Computed values

monoclinic Mg2SiAl2 in P2/m; DFT (LDA); density of states N(E) averaged over approximately EF ± 0.4 eV: 0.389 states/eV per atom
monoclinic Sb3TeS in P2/m, (1,1) superlattice; DFT-r2SCAN; density of states N(E) averaged over approximately EF ± 0.4 eV: 0.387 states/eV per atom
orthorhombic Mn2NiPdAl4 in Pmmm, (1,1) superlattice; BEEF-vdW; density of states N(E) averaged over approximately EF ± 0.4 eV: 0.484 states/eV per atom; spin polarization around the Fermi energy: -22.96 %; largest single-site spin moment (m_max): 2.368 Bohr magnetons
hexagonal MoRuSi in P-6m2; DFT-PBEsol; density of states N(E) averaged over approximately EF ± 0.4 eV: 0.470 states/eV per atom
tetragonal MoNi3Pd4 in P-4m2; MS1; density of states N(E) averaged over approximately EF ± 0.4 eV: 1.168 states/eV per atom
orthorhombic Ru2CuAl3 in Cmmm; DFT-PBEsol; density of states N(E) averaged over approximately EF ± 0.4 eV: 0.311 states/eV per atom
NiPtAuZn in P4/mmm, 2 + 2 superlattice; DFT-r2SCAN; density of states N(E) averaged over approximately EF ± 0.4 eV: 0.603 states/eV per atom; spin polarization around the Fermi energy: -40.55 %; largest single-site spin moment (m_max): 0.824 Bohr magnetons
rhombohedral ZrWSe4 in R3m, (1,1) superlattice; rVV10; density of states N(E) averaged over approximately EF ± 0.4 eV: 0.308 states/eV per atom; arithmetic mean of the Voigt and Reuss shear moduli: 21.60 GPa; E_VRH: 55.74 GPa; elastic tensor component C11: 125.4 GPa; elastic tensor component C12: 52.41 GPa; elastic tensor component C13: 13.06 GPa
orthorhombic MnFeCo6Ga4 in Cmmm, (1,1) superlattice; DFT-PBEsol; density of states N(E) averaged over approximately EF ± 0.4 eV: 0.627 states/eV per atom; spin polarization around the Fermi energy: 20.52 %; largest single-site spin moment (m_max): 2.799 Bohr magnetons
rhombohedral Ti2Al3Pt3 in R-3m, (2,2) superlattice; DFT-r2SCAN (remark: doubtful: the average over energy may be far from the value at the Fermi level itself, and can even change the other way); density of states N(E) averaged over approximately EF ± 0.4 eV: 0.595 states/eV per atom
rhombohedral LiSmTeSe in R-3m, (2,2) superlattice; DFT-PBEsol; density of states N(E) averaged over approximately EF ± 0.4 eV: 2.050 states/eV per atom; spin polarization around the Fermi energy: 88.91 %; largest single-site spin moment (m_max): 5.255 Bohr magnetons
orthorhombic MnCo3Ga2 in Cmmm; WC; density of states N(E) averaged over approximately EF ± 0.4 eV: 0.664 states/eV per atom; spin polarization around the Fermi energy: 35.24 %; largest single-site spin moment (m_max): 2.949 Bohr magnetons
Zr2PtCo3Si2Ge2 in Pm, 2 + 2 superlattice; DFT-PBEsol; density of states N(E) averaged over approximately EF ± 0.4 eV: 0.533 states/eV per atom
orthorhombic Sr4CdInSi2 in Pmm2, (1,1) superlattice; r2SCAN-L; density of states N(E) averaged over approximately EF ± 0.4 eV: 0.592 states/eV per atom
orthorhombic Zr2CuRh in Cmmm, (1,1) superlattice; DFT-PBEsol; density of states N(E) averaged over approximately EF ± 0.4 eV: 0.942 states/eV per atom
CsKAgF5 in Pmm2, 2 + 2 superlattice; DFT-PBEsol; density of states N(E) averaged over approximately EF ± 0.4 eV: 0.440 states/eV per atom